We ran r2SCAN+rVV10 on Na$_{2}$TcBr$_{6}$ [P2$_{1}$/c, No. 14] and found that its rms displacement along one axis at 0 K (Na) is 0.085 Å, its rms displacement along one axis at 0 K (Tc) is 0.041 Å and its rms displacement along one axis at 0 K (Br) is 0.052 Å. When Nd3CoGaSe7 [P63] is calculated with r2SCAN (remark: 4f levels left out), the energy above hull is 12 meV/atom, the density is 6.19 g/cm³ and the net moment without 4f moments is 0.00 μB per formula unit.